Calculated properties

bare InP(110), Cl atom (in ClH2Si; bonded to Si) of reacted SiH2Cl2 (split into ClH2Si (on P) and Cl (on In)), coverage 0.68 per nm² / HSE06 ΔSCF on r²SCAN+rVV10 geometries (remark: not checked against measurements; other products may be lower) / Cl 2p3/2 binding energy minus that of Cl bonded to Si in gaseous SiH2Cl2 -1.58 eV
intermediate in the gas-phase ligand-exchange reaction TiHF3 + AlH3 → TiH2F2 + AlH2F, singlet, with both the old and the new bonds / ωB97M-V//ωB97X-D3(BJ) (remark: not checked against measurements) / enthalpy relative to the separated reactants at 298 K -108.4 kJ mol⁻¹
CO adsorbed on Si-terminated TaSi2(10-12) precovered with 5.9 O per nm², 1.53 nm² cell / RPBE//rev-vdW-DF2 (remark: the same calculation in rev-vdW-DF2 missed its lab check on clean surfaces; the surface itself rearranges) / energy of adsorption (negative = exothermic) -1.10 eV / ΔΔE_ads vs. clean surface (positive = weaker binding) -0.07 eV
extra Ag atom in fluorosilicate glass (SiOF) with 7% F, charge +1, Fermi level at mid-gap, mean over cells' lowest sites / PBEsol on r²SCAN geometries (remark: not checked against measurements; the glass is a bond-switching model) / solution energy with bulk silver as the reference state 2.11 eV / solution energy (atomic Ag reference) -0.98 eV
O-vacancy defect in an a-In-Y-O film composition of In:Y = 5:1 (atomic), mean over sites, Fermi level at the conduction band minimum, against ½O2 / HISS (remark: a learned potential made the glass; not checked against measurements; some of its traps are shallow in r2SCAN, and may ionise in a larger cell; at some sites another trap is over 1 eV lower) / E_f (q = 0) 4.08 eV
SiBCN glass (H atomic fraction 8%, model stoichiometry Si28B24N54C8H10), reaction B-N + HBr → B-Br + H-N of one molecule with one B-N bond, at one 1.44 Å bond picked as typical, with the attacked B bonded to 2 N and 1 C, and the leaving N to 2 B and 1 Si at angles of 98° and 129° to the bond, before the molecule comes / r²SCAN+rVV10 (remark: the glass is a bond-switching model) / Bader effective charge of the B being attacked 2.14 e / Bader charge q(N) of the leaving atom -2.27 e
Ia-3 In2O3 containing 1.9×10²¹ Se atoms/cm³ in place of 6.25% of the In atoms, periodic array of neutral dopants, site beside 6 O, at the undoped r2SCAN lattice, site symmetry 1, no spin-orbit coupling / TASK on r²SCAN geometries (remark: not checked against measurements; another form is close in energy, and other methods may prefer it) / band velocity renormalization v/v_undoped at the Fermi surface (corrected for Brillouin-zone folding) 0.87 / Bloch character of the unfolded band at the Fermi energy 83 % / proportion of the band's wavefunction weight on Se sites at E = EF 4.2 % / band weight on replaced host atom (undoped, at FS) 3.3 %
Cu(hfac)(cod) adsorbed on Al-terminated θ-CuAl2(001) precovered with 3.8 C2H5 per nm², 1.83 nm² cell, cod: 1,5-cyclooctadiene, hfac: hexafluoroacetylacetonate / r²SCAN+rVV10//rev-vdW-DF2 (remark: the same calculation in rev-vdW-DF2 missed its lab check on clean surfaces; the layer rearranges into a higher form than its reference, and a lower one may exist; an adsorbed state may be short-lived; it may split as it lands) / energy of adsorption (negative = exothermic) -3.01 eV
cubic Al1 Ni3 (Pm-3m), phosphorus trapped by the aluminum vacancy, P next to 12 Ni, including the vacancy's formation, P taken from PH3 with release of H2, removed Al referred to the pure element / RPBE on rescaled r²SCAN geometries (remark: not checked against measurements; run without spin, though r2SCAN would give the crystal moments) / heat of solution without zero-point correction 0.75 eV / zero-point-corrected dissolution energy (zero-point term from r²SCAN) 0.55 eV
Si(100)-(2×1):H with one H per dimer atom, etch step (*Si)2(*SiH)SiH + CF3(g) → (*Si)2(*SiH)Si• + CHF3(g) (CF3• taking H), 1.18 nm² cell / transition-state theory on r²SCAN+rVV10 (remark: this method missed its lab check on barriers; semilocal DFT tends to lower or remove radicals' barriers) / log10 of the reaction rate per free site in s⁻¹ from the gas phase at 1 Torr and 25 °C 4.5 / log10 of the reaction rate per free site in s⁻¹ from the gas phase at 1 Torr and 250 °C 3.8 / log10 of the reaction rate per free site in s⁻¹ from the gas phase at 1 Torr and 600 °C 3.6
zinc-blende SiC, gold at the silicon position (Au_Si), 3C polytype, charge +2, spin 1/2, about C3v symmetry, nucleus: Si with 4 C at 1.88 to 1.89 Å, 3.43 Å from the atom with the most spin, mean of 3 alike / r²SCAN on HSE06 geometries (remark: the isotropic part lacks core polarization) / ²⁹Si a_iso 2.88 MHz / A_dip(²⁹Si) (A∥ = A_iso + 2A_dip) -0.25 MHz
La:HfO2 in the antipolar Pbca phase with 12.5% cation-site substitution and compensating vacancies on 3.12% of the O sublattice, dopants filling adjacent polar-phase (001) cation planes in turn, stress-free, Hf28La4O62 cell / r²SCAN+rVV10 / V per cation 34.28 Å3
wurtzite-type ZnO with sodium substituted on 8.33% and yttrium on 8.33% of the cation sites, stress-free, one quasi-random Zn40Na4Y4O48 cell, uniform polarization reversal through the layered hexagonal structure / r²SCAN (remark: not checked against measurements) / ferroelectric switching energy barrier 71.2 meV per formula unit / energy difference between the reversed and initial states at fixed dopant positions 1.8 meV per formula unit / c-axis spontaneous polarization, half the polarization change on switching 72.6 μC/cm2
ordered Hf0.5Zr0.5O2 (Pc), vacancy–tantalum complex (V_O–Ta_Hf), polar orthorhombic phase, Hf and Zr in alternate (001) planes, charge -3, on the O site with 2 Zr at 2.04 to 2.16 Å and 1 Hf at 2.13 Å, atom: Ta with 5 O at 2.07 to 2.49 Å and 1 Zr at 2.79 Å, part of the defect / HSE06 ΔSCF on r²SCAN geometries (remark: such values missed their lab check, which had only other elements; the frozen core may make Ta's shifts 10 to 20% too large) / ΔEB(Ta 4f) relative to Ta_Hf (q = +1) -5.04 eV
gaseous SnMe3(OCH2CF3), name: trimethyl(2,2,2-trifluoroethoxo)tin / binary-encounter-Bethe (BEB) theory on Hartree-Fock orbitals with an ωB97M-V threshold (remark: this method missed its lab check) / peak electron-impact TICS 19.6 Å²
second transition state for cleavage of the Si–Ge bond in the SiGe cluster model Si(GeH3)(OH)2-GeH3 by OH⁻ in water, no further explicit waters, etchant at 1 mol/L, associative path; at this point: Si-Ge breaks / B3LYP-D4/C-PCM / Si–Ge distance to the leaving group 2.771 Å / imaginary-mode frequency νi (magnitude) 85 cm⁻¹